TlInF6 (Pmn21), carriers: electrons / PBEsol, with HSE06's band energies / μn from full matrix elements, maximum over axes: 53 cm² V⁻¹ s⁻¹ / weighted electron mobility μ(m*_DOS/me)^(3/2): 12 cm² V⁻¹ s⁻¹ / electron transport lifetime τtr: 11 fs / abs(S) at ne = 10¹⁸ cm⁻³ (same model): 330 μV K⁻¹ / share of electron resistivity from LA and TA phonon scattering (nearest 5%): 0.00 % / electron density-of-states effective mass (HSE06): 0.39 m_e
BBe2CuS4 (I-4, #82), carriers: electrons / PBEsol, with HSE06's band energies / μn from full matrix elements, maximum over axes: 410 cm² V⁻¹ s⁻¹ / in-plane (basal) mobility of electrons in a uniaxial crystal: 400 cm² V⁻¹ s⁻¹ / c-axis electron mobility (tetragonal, trigonal or hexagonal): 140 cm² V⁻¹ s⁻¹ / weighted electron mobility μ(m*_DOS/me)^(3/2): 200 cm² V⁻¹ s⁻¹ / electron transport lifetime τtr: 110 fs / abs(S) at ne = 10¹⁸ cm⁻³ (same model): 400 μV K⁻¹
Al2GeSb4Zn (I-42m, #121), carriers: both / PBEsol, with HSE06's band energies / μn from full matrix elements, maximum over axes: 1200 cm² V⁻¹ s⁻¹ / in-plane (basal) mobility of electrons in a uniaxial crystal: 1000 cm² V⁻¹ s⁻¹ / c-axis electron mobility (tetragonal, trigonal or hexagonal): 1200 cm² V⁻¹ s⁻¹ / weighted electron mobility μ(m*_DOS/me)^(3/2): 290 cm² V⁻¹ s⁻¹ / electron transport lifetime τtr: 180 fs / abs(S) at ne = 10¹⁸ cm⁻³ (same model): 350 μV K⁻¹
BeP2 (C2/c, #15), carriers: electrons / PBEsol, with HSE06's band energies / μn from full matrix elements, maximum over axes: 570 cm² V⁻¹ s⁻¹ / weighted electron mobility μ(m*_DOS/me)^(3/2): 710 cm² V⁻¹ s⁻¹ / electron transport lifetime τtr: 120 fs / abs(S) at ne = 10¹⁸ cm⁻³ (same model): 460 μV K⁻¹ / share of electron resistivity from LA and TA phonon scattering (nearest 5%): 20 % / electron density-of-states effective mass (HSE06): 1.31 m_e
ScTeBr (Pmmn), carriers: electrons / PBEsol, with HSE06's band energies / μn from full matrix elements, maximum over axes: 19 cm² V⁻¹ s⁻¹ / weighted electron mobility μ(m*_DOS/me)^(3/2): 37 cm² V⁻¹ s⁻¹ / electron transport lifetime τtr: 9 fs / abs(S) at ne = 10¹⁸ cm⁻³ (same model): 530 μV K⁻¹ / share of electron resistivity from LA and TA phonon scattering (nearest 5%): 0.00 % / electron density-of-states effective mass (HSE06): 1.86 m_e
As4Si11 (F-43m, #216), carriers: both / PBEsol, with HSE06's band energies / μn from full matrix elements, maximum over axes: 1000 cm² V⁻¹ s⁻¹ / weighted electron mobility μ(m*_DOS/me)^(3/2): 890 cm² V⁻¹ s⁻¹ / electron transport lifetime τtr: 160 fs / abs(S) at ne = 10¹⁸ cm⁻³ (same model): 410 μV K⁻¹ / share of electron resistivity from LA and TA phonon scattering (nearest 5%): 20 % / electron density-of-states effective mass (HSE06): 0.92 m_e
monoclinic Ga2O3, carriers: electrons / PBEsol, with HSE06's band energies / μn from full matrix elements, maximum over axes: 310 cm² V⁻¹ s⁻¹ / weighted electron mobility μ(m*_DOS/me)^(3/2): 40 cm² V⁻¹ s⁻¹ / electron transport lifetime τtr: 45 fs / abs(S) at ne = 10¹⁸ cm⁻³ (same model): 280 μV K⁻¹ / share of electron resistivity from LA and TA phonon scattering (nearest 5%): 0.00 % / electron density-of-states effective mass (HSE06): 0.27 m_e
GaGeO2N (C2/m), carriers: electrons / PBEsol, with HSE06's band energies / μn from full matrix elements, maximum over axes: 600 cm² V⁻¹ s⁻¹ / weighted electron mobility μ(m*_DOS/me)^(3/2): 72 cm² V⁻¹ s⁻¹ / electron transport lifetime τtr: 81 fs / abs(S) at ne = 10¹⁸ cm⁻³ (same model): 270 μV K⁻¹ / share of electron resistivity from LA and TA phonon scattering (nearest 5%): 5 % / electron density-of-states effective mass (HSE06): 0.26 m_e
AlCLi (F-43m, #216), carriers: electrons / PBEsol, with HSE06's band energies / μn from full matrix elements, maximum over axes: 1100 cm² V⁻¹ s⁻¹ / weighted electron mobility μ(m*_DOS/me)^(3/2): 500 cm² V⁻¹ s⁻¹ / electron transport lifetime τtr: 170 fs / abs(S) at ne = 10¹⁸ cm⁻³ (same model): 380 μV K⁻¹ / share of electron resistivity from LA and TA phonon scattering (nearest 5%): 35 % / electron density-of-states effective mass (HSE06): 0.59 m_e
alpha-GaHO2, carriers: electrons / PBEsol, with HSE06's band energies / μn from full matrix elements, maximum over axes: 240 cm² V⁻¹ s⁻¹ / weighted electron mobility μ(m*_DOS/me)^(3/2): 40 cm² V⁻¹ s⁻¹ / electron transport lifetime τtr: 41 fs / abs(S) at ne = 10¹⁸ cm⁻³ (same model): 290 μV K⁻¹ / share of electron resistivity from LA and TA phonon scattering (nearest 5%): 15 % / electron density-of-states effective mass (HSE06): 0.32 m_e
GeN4SiZn2 (I-4, #82), carriers: electrons / PBEsol, with HSE06's band energies / μn from full matrix elements, maximum over axes: 680 cm² V⁻¹ s⁻¹ / in-plane (basal) mobility of electrons in a uniaxial crystal: 670 cm² V⁻¹ s⁻¹ / c-axis electron mobility (tetragonal, trigonal or hexagonal): 680 cm² V⁻¹ s⁻¹ / weighted electron mobility μ(m*_DOS/me)^(3/2): 99 cm² V⁻¹ s⁻¹ / electron transport lifetime τtr: 110 fs / abs(S) at ne = 10¹⁸ cm⁻³ (same model): 280 μV K⁻¹
P4Th3 (I-43d, #220), carriers: electrons / PBEsol, with HSE06's band energies / μn from full matrix elements, maximum over axes: 560 cm² V⁻¹ s⁻¹ / weighted electron mobility μ(m*_DOS/me)^(3/2): 190 cm² V⁻¹ s⁻¹ / electron transport lifetime τtr: 100 fs / abs(S) at ne = 10¹⁸ cm⁻³ (same model): 350 μV K⁻¹ / share of electron resistivity from LA and TA phonon scattering (nearest 5%): 5 % / electron density-of-states effective mass (HSE06): 0.48 m_e
BeAl2C2 (I-42d), carriers: electrons / PBEsol, with HSE06's band energies / μn from full matrix elements, maximum over axes: 2000 cm² V⁻¹ s⁻¹ / in-plane (basal) mobility of electrons in a uniaxial crystal: 2000 cm² V⁻¹ s⁻¹ / c-axis electron mobility (tetragonal, trigonal or hexagonal): 1100 cm² V⁻¹ s⁻¹ / weighted electron mobility μ(m*_DOS/me)^(3/2): 260 cm² V⁻¹ s⁻¹ / electron transport lifetime τtr: 270 fs / abs(S) at ne = 10¹⁸ cm⁻³ (same model): 300 μV K⁻¹
cubic BP, carriers: both / PBEsol, with HSE06's band energies / μn from full matrix elements, maximum over axes: 1700 cm² V⁻¹ s⁻¹ / weighted electron mobility μ(m*_DOS/me)^(3/2): 2600 cm² V⁻¹ s⁻¹ / electron transport lifetime τtr: 300 fs / abs(S) at ne = 10¹⁸ cm⁻³ (same model): 460 μV K⁻¹ / share of electron resistivity from LA and TA phonon scattering (nearest 5%): 85 % / electron density-of-states effective mass (HSE06): 1.32 m_e
Ga2Sb4SiZn (I-42m, #121), carriers: both / PBEsol, with HSE06's band energies (remark: not converged) / μn from full matrix elements, maximum over axes: 4500 cm² V⁻¹ s⁻¹ / in-plane (basal) mobility of electrons in a uniaxial crystal: 4200 cm² V⁻¹ s⁻¹ / c-axis electron mobility (tetragonal, trigonal or hexagonal): 4500 cm² V⁻¹ s⁻¹ / weighted electron mobility μ(m*_DOS/me)^(3/2): 600 cm² V⁻¹ s⁻¹ / electron transport lifetime τtr: 400 fs / ambipolar electron-hole mobility: 1996 cm² V⁻¹ s⁻¹
AlCdCuTe4Zn (I-4, #82), carriers: electrons / PBEsol, with HSE06's band energies / μn from full matrix elements, maximum over axes: 1300 cm² V⁻¹ s⁻¹ / in-plane (basal) mobility of electrons in a uniaxial crystal: 1300 cm² V⁻¹ s⁻¹ / c-axis electron mobility (tetragonal, trigonal or hexagonal): 1200 cm² V⁻¹ s⁻¹ / weighted electron mobility μ(m*_DOS/me)^(3/2): 58 cm² V⁻¹ s⁻¹ / electron transport lifetime τtr: 99 fs / abs(S) at ne = 10¹⁸ cm⁻³ (same model): 210 μV K⁻¹
AsB2P (I-42d, #122), carriers: electrons / PBEsol, with HSE06's band energies / μn from full matrix elements, maximum over axes: 2800 cm² V⁻¹ s⁻¹ / in-plane (basal) mobility of electrons in a uniaxial crystal: 2800 cm² V⁻¹ s⁻¹ / electron weighted mobility μw: 1100 cm² V⁻¹ s⁻¹ / electron transport lifetime τtr: 360 fs / abs(S) at ne = 10¹⁸ cm⁻³ (same model): 390 μV K⁻¹ / electron density-of-states effective mass (HSE06): 0.66 m_e
AgAlCdTe4Zn (I-4, #82), carriers: electrons / PBEsol, with HSE06's band energies / μn from full matrix elements, maximum over axes: 1100 cm² V⁻¹ s⁻¹ / in-plane (basal) mobility of electrons in a uniaxial crystal: 1100 cm² V⁻¹ s⁻¹ / c-axis electron mobility (tetragonal, trigonal or hexagonal): 1100 cm² V⁻¹ s⁻¹ / weighted electron mobility μ(m*_DOS/me)^(3/2): 49 cm² V⁻¹ s⁻¹ / electron transport lifetime τtr: 84 fs / abs(S) at ne = 10¹⁸ cm⁻³ (same model): 220 μV K⁻¹
hexagonal Be3N2, carriers: electrons / PBEsol, with HSE06's band energies / μn from full matrix elements, maximum over axes: 470 cm² V⁻¹ s⁻¹ / in-plane (basal) mobility of electrons in a uniaxial crystal: 370 cm² V⁻¹ s⁻¹ / c-axis electron mobility (tetragonal, trigonal or hexagonal): 470 cm² V⁻¹ s⁻¹ / weighted electron mobility μ(m*_DOS/me)^(3/2): 250 cm² V⁻¹ s⁻¹ / electron transport lifetime τtr: 78 fs / abs(S) at ne = 10¹⁸ cm⁻³ (same model): 400 μV K⁻¹
GeO2S4Si4 (I-4m2, #119), carriers: both / PBEsol, with HSE06's band energies / μn from full matrix elements, maximum over axes: 110 cm² V⁻¹ s⁻¹ / in-plane (basal) mobility of electrons in a uniaxial crystal: 110 cm² V⁻¹ s⁻¹ / c-axis electron mobility (tetragonal, trigonal or hexagonal): 52 cm² V⁻¹ s⁻¹ / weighted electron mobility μ(m*_DOS/me)^(3/2): 65 cm² V⁻¹ s⁻¹ / electron transport lifetime τtr: 29 fs / abs(S) at ne = 10¹⁸ cm⁻³ (same model): 410 μV K⁻¹
O2Pd (Fd-3m, #227), carriers: electrons / PBEsol, with HSE06's band energies / μn from full matrix elements, maximum over axes: 65 cm² V⁻¹ s⁻¹ / weighted electron mobility μ(m*_DOS/me)^(3/2): 420 cm² V⁻¹ s⁻¹ / electron transport lifetime τtr: 41 fs / abs(S) at ne = 10¹⁸ cm⁻³ (same model): 580 μV K⁻¹ / share of electron resistivity from LA and TA phonon scattering (nearest 5%): 10 % / electron density-of-states effective mass (HSE06): 3.46 m_e
CuBe2GaS4 (I-4), carriers: electrons / PBEsol, with HSE06's band energies / μn from full matrix elements, maximum over axes: 150 cm² V⁻¹ s⁻¹ / in-plane (basal) mobility of electrons in a uniaxial crystal: 150 cm² V⁻¹ s⁻¹ / c-axis electron mobility (tetragonal, trigonal or hexagonal): 73 cm² V⁻¹ s⁻¹ / weighted electron mobility μ(m*_DOS/me)^(3/2): 60 cm² V⁻¹ s⁻¹ / electron transport lifetime τtr: 37 fs / abs(S) at ne = 10¹⁸ cm⁻³ (same model): 400 μV K⁻¹
Al2Cu2SeTe3 (Fmm2, #42), carriers: electrons / PBEsol, with HSE06's band energies / μn from full matrix elements, maximum over axes: 950 cm² V⁻¹ s⁻¹ / weighted electron mobility μ(m*_DOS/me)^(3/2): 120 cm² V⁻¹ s⁻¹ / electron transport lifetime τtr: 120 fs / abs(S) at ne = 10¹⁸ cm⁻³ (same model): 290 μV K⁻¹ / share of electron resistivity from LA and TA phonon scattering (nearest 5%): 15 % / electron density-of-states effective mass (HSE06): 0.28 m_e
Ge5S6 (F-43m, #216), carriers: both / PBEsol, with HSE06's band energies / μn from full matrix elements, maximum over axes: 530 cm² V⁻¹ s⁻¹ / weighted electron mobility μ(m*_DOS/me)^(3/2): 35 cm² V⁻¹ s⁻¹ / electron transport lifetime τtr: 55 fs / abs(S) at ne = 10¹⁸ cm⁻³ (same model): 230 μV K⁻¹ / share of electron resistivity from LA and TA phonon scattering (nearest 5%): 10 % / electron density-of-states effective mass (HSE06): 0.16 m_e
BBe2CuSe4 (I-42m, #121), carriers: electrons / PBEsol, with HSE06's band energies / μn from full matrix elements, maximum over axes: 500 cm² V⁻¹ s⁻¹ / in-plane (basal) mobility of electrons in a uniaxial crystal: 500 cm² V⁻¹ s⁻¹ / c-axis electron mobility (tetragonal, trigonal or hexagonal): 210 cm² V⁻¹ s⁻¹ / weighted electron mobility μ(m*_DOS/me)^(3/2): 180 cm² V⁻¹ s⁻¹ / electron transport lifetime τtr: 110 fs / abs(S) at ne = 10¹⁸ cm⁻³ (same model): 380 μV K⁻¹
CHf2O2 (P-3m1, #164), carriers: both / PBEsol, with HSE06's band energies / μn from full matrix elements, maximum over axes: 340 cm² V⁻¹ s⁻¹ / in-plane (basal) mobility of electrons in a uniaxial crystal: 340 cm² V⁻¹ s⁻¹ / c-axis electron mobility (tetragonal, trigonal or hexagonal): 280 cm² V⁻¹ s⁻¹ / weighted electron mobility μ(m*_DOS/me)^(3/2): 260 cm² V⁻¹ s⁻¹ / electron transport lifetime τtr: 66 fs / abs(S) at ne = 10¹⁸ cm⁻³ (same model): 420 μV K⁻¹
2H-MoSe2, carriers: electrons / PBEsol, with HSE06's band energies / μn from full matrix elements, maximum over axes: 84 cm² V⁻¹ s⁻¹ / in-plane (basal) mobility of electrons in a uniaxial crystal: 84 cm² V⁻¹ s⁻¹ / c-axis electron mobility (tetragonal, trigonal or hexagonal): 79 cm² V⁻¹ s⁻¹ / electron weighted mobility μw: 330 cm² V⁻¹ s⁻¹ / electron transport lifetime τtr: 32 fs / abs(S) at ne = 10¹⁸ cm⁻³ (same model): 560 μV K⁻¹
GeSi7C8 (P-4m2), carriers: electrons / PBEsol, with HSE06's band energies / μn from full matrix elements, maximum over axes: 2200 cm² V⁻¹ s⁻¹ / in-plane (basal) mobility of electrons in a uniaxial crystal: 2200 cm² V⁻¹ s⁻¹ / μn (∥ c): 1500 cm² V⁻¹ s⁻¹ / weighted electron mobility μ(m*_DOS/me)^(3/2): 650 cm² V⁻¹ s⁻¹ / electron transport lifetime τtr: 340 fs / abs(S) at ne = 10¹⁸ cm⁻³ (same model): 380 μV K⁻¹
Cd2NaPrS4 (P-3m1, #164), carriers: electrons / PBEsol, with HSE06's band energies / μn from full matrix elements, maximum over axes: 170 cm² V⁻¹ s⁻¹ / in-plane (basal) mobility of electrons in a uniaxial crystal: 170 cm² V⁻¹ s⁻¹ / c-axis electron mobility (tetragonal, trigonal or hexagonal): 160 cm² V⁻¹ s⁻¹ / weighted electron mobility μ(m*_DOS/me)^(3/2): 18 cm² V⁻¹ s⁻¹ / electron transport lifetime τtr: 23 fs / abs(S) at ne = 10¹⁸ cm⁻³ (same model): 270 μV K⁻¹
BeTe (F-43m, #216), carriers: electrons / PBEsol, with HSE06's band energies / μn from full matrix elements, maximum over axes: 430 cm² V⁻¹ s⁻¹ / weighted electron mobility μ(m*_DOS/me)^(3/2): 410 cm² V⁻¹ s⁻¹ / electron transport lifetime τtr: 89 fs / abs(S) at ne = 10¹⁸ cm⁻³ (same model): 430 μV K⁻¹ / share of electron resistivity from LA and TA phonon scattering (nearest 5%): 35 % / electron density-of-states effective mass (HSE06): 0.98 m_e